Simulation summary

Q: What does r2SCAN meta-GGA give for Hg2 K2 Na4 O5 (space group I4/mmm)?
A: The atomic volume is 19.2 Å3/atom.

Q: What does HSE06+D3 give for MgGa2Se4 (space group I-4)?
A: The atomic volume is 24.2 Å3/atom.